Computed values

| Formula | Case | Functional | Remark | Energy barrier relative to the adsorbed reactants [eV] | E(TS) − E(separated reactants) [eV] | Reverse barrier from the adsorbed products [eV] | Overall E_a (max. rise from any state to a later state, incl. desorption) [eV] |
|---|---|---|---|---|---|---|---|
| (101)-oriented alpha-cristobalite SiO₂ with a surface concentration of 4.9 NH₂/nm2 | reaction N-H* + ZrCl4 → N-ZrCl3* + HCl (first ligand exchange), lateral cell size 1.63 nm² | RPBE//r2SCAN+rVV10 | r2SCAN+rVV10 missed its lab check on barriers; the surface is metastable, as it has a lower form | 1.11 | 1.07 | 0.16 | 1.11 |